tetragonal VHfTaC3(110) surface in I4mm, no. 107, 8.8 Å thick / DFT-HSE06 / calculated electronic band gap: 0.00 eV
orthorhombic K2TlInAu4I8 in P222, no. 16 / HSEsol / calculated electronic band gap: 3.36 eV